At the r²SCAN level, the Va_Ti-Sn_Ti complex in C54 TiSi₂ in No. 70 (at the global minimum of its migration energy profile) (remark: a rival form or path lies close; not checked against measurements) shows a P_min, lowest principal value of the elastic dipole tensor P_ij (P > 0 for expansion) of 0.8 eV, a second-largest principal component of the elastic dipole tensor (positive if the defect expands the lattice) of 10.0 eV and a P_1 (elastic dipole principal values ordered P_1 ≥ P_2 ≥ P_3, positive for dilatation of the crystal) of 13.5 eV.
According to HSE06, a Sn_In center in InGaZnO₄ in No. 10 (cation-ordered cell, minimum-energy defect configuration for every charge state) (remark: not checked against measurements) has a lowest principal value of the defect elastic dipole, q = +1, Fermi energy at the valence-band maximum (expansion positive) of -4.0 eV, an elastic dipole P_mid (intermediate eigenvalue, positive for outward expansion of the crystal), charge +1, E_F = VBM of -2.3 eV and a maximum eigenvalue of the elastic dipole tensor P_ij for q = +1 and E_F = E_VBM (positive = expansive) of 4.0 eV.
At the r²SCAN level, interstitial Br in diamond cubic Si in Fd-3m (in the lowest form on its migration path) (remark: a rival form or path lies close; this method missed its lab check) shows a lowest principal value of the defect elastic dipole, q = +1, Fermi energy at the valence-band maximum (expansion positive) of 5.6 eV, an elastic dipole P_mid (intermediate eigenvalue, positive for outward expansion of the crystal), charge +1, E_F = VBM of 7.9 eV and a maximum eigenvalue of the elastic dipole tensor P_ij for q = +1 and E_F = E_VBM (positive = expansive) of 31.0 eV.
According to DD-r2SCAN, a Rhᵢ center in beta-Si₃N₄ in No. 176 (minimum-energy configuration at every charge state) (remark: the supercell may bias an open shell's anisotropy; not checked against measurements) has a lowest principal value of the defect elastic dipole, q = +1, Fermi energy at the valence-band maximum (expansion positive) of 3.9 eV, an elastic dipole P_mid (intermediate eigenvalue, positive for outward expansion of the crystal), charge +1, E_F = VBM of 5.8 eV and a maximum eigenvalue of the elastic dipole tensor P_ij for q = +1 and E_F = E_VBM (positive = expansive) of 5.8 eV.
According to DD-r2SCAN, Fe on Si's site in 4H-SiC in P63mc (in its lowest form at each charge) (remark: not checked against measurements) has a lowest eigenvalue of the elastic dipole tensor in charge state 0 (positive for lattice expansion) of 0.0 eV, a P_2 (q = 0), elastic dipole tensor eigenvalue with P_1 ≤ P_2 ≤ P_3 (positive for expansion) of 7.4 eV and a maximum eigenvalue of the elastic dipole tensor P_ij for q = 0 (positive = expansive) of 7.5 eV.
According to HSE06, interstitial Cl in beta-Ga2O3 in C2/m (in the lowest form on its migration path) (remark: a rival form or path lies close; not checked against measurements) has a lowest principal value of the defect elastic dipole, q = +1, Fermi energy at the valence-band maximum (expansion positive) of 15.7 eV, an elastic dipole P_mid (intermediate eigenvalue, positive for outward expansion of the crystal), charge +1, E_F = VBM of 18.5 eV and a maximum eigenvalue of the elastic dipole tensor P_ij for q = +1 and E_F = E_VBM (positive = expansive) of 36.7 eV.
At the r²SCAN level, a Hf_Si center in alpha-quartz SiO₂ (minimum-energy configuration at every charge state) (remark: not checked against measurements) shows a lowest eigenvalue of the elastic dipole tensor in charge state 0 (positive for lattice expansion) of 0.5 eV, a P_2 (q = 0), elastic dipole tensor eigenvalue with P_1 ≤ P_2 ≤ P_3 (positive for expansion) of 5.1 eV and a maximum eigenvalue of the elastic dipole tensor P_ij for q = 0 (positive = expansive) of 9.9 eV.
According to r²SCAN, F on O's site next to a vacancy of Hf in HfO2 in Pca21 (in its lowest form at each charge) (remark: not checked against measurements) has a lowest principal value of the defect elastic dipole, q = -1, Fermi energy at the valence-band maximum (expansion positive) of -2.2 eV, an elastic dipole P_mid (intermediate eigenvalue, positive for outward expansion of the crystal), charge -1, E_F = VBM of 7.2 eV and a maximum eigenvalue of the elastic dipole tensor P_ij for q = -1 and E_F = E_VBM (positive = expansive) of 14.3 eV.
At the DD-r2SCAN level, a Wᵢ center in α-Al₂O₃ in No. 167 (minimum-energy configuration at every charge state) (remark: the same atoms are lower as another defect; a doubtful state; not checked against measurements) shows a lowest principal value of the defect elastic dipole, q = +4, Fermi energy at the valence-band maximum (expansion positive) of 28.2 eV, an elastic dipole P_mid (intermediate eigenvalue, positive for outward expansion of the crystal), charge +4, E_F = VBM of 28.2 eV and a maximum eigenvalue of the elastic dipole tensor P_ij for q = +4 and E_F = E_VBM (positive = expansive) of 68.0 eV.
According to HSE06, a Va_Ge center in alpha-quartz GeO₂ in No. 152 (minimum-energy configuration at every charge state) (remark: depends on the cell's size; not checked against measurements) has a lowest principal value of the defect elastic dipole, q = -2, Fermi energy at the valence-band maximum (expansion positive) of -23.0 eV, an elastic dipole P_mid (intermediate eigenvalue, positive for outward expansion of the crystal), charge -2, E_F = VBM of -2.3 eV and a maximum eigenvalue of the elastic dipole tensor P_ij for q = -2 and E_F = E_VBM (positive = expansive) of 2.7 eV.
At the DD-r2SCAN level, the Hᵢ-C_O complex in monoclinic ZrO₂ (minimum-energy configuration at every charge state) (remark: not checked against measurements) shows a lowest principal value of the defect elastic dipole, q = -1, Fermi energy at the valence-band maximum (expansion positive) of 5.8 eV, an elastic dipole P_mid (intermediate eigenvalue, positive for outward expansion of the crystal), charge -1, E_F = VBM of 9.8 eV and a maximum eigenvalue of the elastic dipole tensor P_ij for q = -1 and E_F = E_VBM (positive = expansive) of 12.8 eV.
At the HSEsol level, the Hᵢ-Hᵢ complex in MgO in No. 225 (minimum-energy configuration at every charge state) (remark: the pair may not be bound; not checked against measurements) shows a lowest principal value of the defect elastic dipole, q = -2, Fermi energy at the valence-band maximum (expansion positive) of 20.8 eV, an elastic dipole P_mid (intermediate eigenvalue, positive for outward expansion of the crystal), charge -2, E_F = VBM of 26.8 eV and a maximum eigenvalue of the elastic dipole tensor P_ij for q = -2 and E_F = E_VBM (positive = expansive) of 27.4 eV.
According to PBEsol, Fe on Ni's site in MnP-type NiSi in Pnma (remark: not checked against measurements) has a P_min, lowest principal value of the elastic dipole tensor P_ij (P > 0 for expansion) of -2.2 eV, a second-largest principal component of the elastic dipole tensor (positive if the defect expands the lattice) of -1.8 eV and a P_1 (elastic dipole principal values ordered P_1 ≥ P_2 ≥ P_3, positive for dilatation of the crystal) of 1.4 eV.
At the HSE06 level, an Ir_In center in bixbyite In₂O₃ in No. 206 (minimum-energy configuration at every charge state) (remark: the supercell may bias an open shell's anisotropy; not checked against measurements) shows a lowest principal value of the defect elastic dipole, q = +2, Fermi energy at the valence-band maximum (expansion positive) of -5.7 eV, an elastic dipole P_mid (intermediate eigenvalue, positive for outward expansion of the crystal), charge +2, E_F = VBM of -3.5 eV and a maximum eigenvalue of the elastic dipole tensor P_ij for q = +2 and E_F = E_VBM (positive = expansive) of -1.1 eV.
At the PBEsol level, Sn on Ga's site next to a vacancy of Ga in wurtzite GaN in P63mc (in the lowest form on its migration path) (remark: a rival form or path lies close; not checked against measurements) shows a lowest principal value of the defect elastic dipole, q = -2, Fermi energy at the valence-band maximum (expansion positive) of 8.2 eV, an elastic dipole P_mid (intermediate eigenvalue, positive for outward expansion of the crystal), charge -2, E_F = VBM of 9.1 eV and a maximum eigenvalue of the elastic dipole tensor P_ij for q = -2 and E_F = E_VBM (positive = expansive) of 12.8 eV.
According to r²SCAN, interstitial He in wurtzite AlN in P63mc (in the lowest form on its migration path) (remark: not checked against measurements) has a lowest eigenvalue of the elastic dipole tensor in charge state 0 (positive for lattice expansion) of 3.6 eV, a P_2 (q = 0), elastic dipole tensor eigenvalue with P_1 ≤ P_2 ≤ P_3 (positive for expansion) of 4.4 eV and a maximum eigenvalue of the elastic dipole tensor P_ij for q = 0 (positive = expansive) of 4.4 eV.
According to RPBE, a S_Ti center in cubic TiC (remark: not checked against measurements) has a P_min, lowest principal value of the elastic dipole tensor P_ij (P > 0 for expansion) of 2.7 eV, a second-largest principal component of the elastic dipole tensor (positive if the defect expands the lattice) of 2.7 eV and a P_1 (elastic dipole principal values ordered P_1 ≥ P_2 ≥ P_3, positive for dilatation of the crystal) of 6.6 eV.
At the r²SCAN level, a Clᵢ center in cubic diamond (C) (at the global minimum of its migration energy profile) (remark: this method missed its lab check) shows a lowest principal value of the defect elastic dipole, q = -1, Fermi energy at the valence-band maximum (expansion positive) of 17.6 eV, an elastic dipole P_mid (intermediate eigenvalue, positive for outward expansion of the crystal), charge -1, E_F = VBM of 70.8 eV and a maximum eigenvalue of the elastic dipole tensor P_ij for q = -1 and E_F = E_VBM (positive = expansive) of 71.0 eV.
At the r²SCAN level, a Cu_La center in A-type La₂O₃ (minimum-energy configuration at every charge state) (remark: not checked against measurements) shows a lowest principal value of the defect elastic dipole, q = -2, Fermi energy at the valence-band maximum (expansion positive) of 2.3 eV, an elastic dipole P_mid (intermediate eigenvalue, positive for outward expansion of the crystal), charge -2, E_F = VBM of 6.0 eV and a maximum eigenvalue of the elastic dipole tensor P_ij for q = -2 and E_F = E_VBM (positive = expansive) of 6.7 eV.
According to DD-r2SCAN, a vacancy of Ga next to interstitial H in CuAu-I ordered InGaAs2 in P-4m2 (an ordered alloy, in its lowest form at each charge) (remark: not checked against measurements) has a lowest principal value of the defect elastic dipole, q = -1, Fermi energy at the valence-band maximum (expansion positive) of -4.2 eV, an elastic dipole P_mid (intermediate eigenvalue, positive for outward expansion of the crystal), charge -1, E_F = VBM of -0.6 eV and a maximum eigenvalue of the elastic dipole tensor P_ij for q = -1 and E_F = E_VBM (positive = expansive) of -0.5 eV.
According to r²SCAN, a Cuᵢ center in sinoite (Si₂N₂O) (at the global minimum of its migration energy profile) (remark: not checked against measurements) has a lowest principal value of the defect elastic dipole, q = +1, Fermi energy at the valence-band maximum (expansion positive) of -8.4 eV, an elastic dipole P_mid (intermediate eigenvalue, positive for outward expansion of the crystal), charge +1, E_F = VBM of -7.4 eV and a maximum eigenvalue of the elastic dipole tensor P_ij for q = +1 and E_F = E_VBM (positive = expansive) of -5.3 eV.
At the PBEsol level, Ti on W's site next to a vacancy of W in W in Im-3m (in the lowest form on its migration path) (remark: a rival form or path lies close; this method missed its lab check) shows a P_min, lowest principal value of the elastic dipole tensor P_ij (P > 0 for expansion) of -12.4 eV, a second-largest principal component of the elastic dipole tensor (positive if the defect expands the lattice) of -12.2 eV and a P_1 (elastic dipole principal values ordered P_1 ≥ P_2 ≥ P_3, positive for dilatation of the crystal) of -12.0 eV.
According to r²SCAN, interstitial H in ZrSiO4 in I41/amd (in its lowest form at each charge) (remark: not checked against measurements) has a lowest principal value of the defect elastic dipole, q = +1, Fermi energy at the valence-band maximum (expansion positive) of -0.3 eV, an elastic dipole P_mid (intermediate eigenvalue, positive for outward expansion of the crystal), charge +1, E_F = VBM of 2.2 eV and a maximum eigenvalue of the elastic dipole tensor P_ij for q = +1 and E_F = E_VBM (positive = expansive) of 5.9 eV.
According to DD-r2SCAN, the Oᵢ-Fᵢ complex in diamond-cubic Ge (minimum-energy configuration at every charge state) has a lowest principal value of the defect elastic dipole, q = -1, Fermi energy at the valence-band maximum (expansion positive) of 3.0 eV, an elastic dipole P_mid (intermediate eigenvalue, positive for outward expansion of the crystal), charge -1, E_F = VBM of 4.1 eV and a maximum eigenvalue of the elastic dipole tensor P_ij for q = -1 and E_F = E_VBM (positive = expansive) of 15.9 eV.